HSEsol gives NaLaO2 (sodium lanthanum oxide) [I41/amd] a theoretical energy band gap of 4.45 eV.

HSE06@PBE predicts that rock-salt zinc(II) oxide [Fm-3m] has a theoretical energy band gap of 2.44 eV. Experimentally, ZnO (hexagonal, P63mc) has a band gap of 3.3 eV.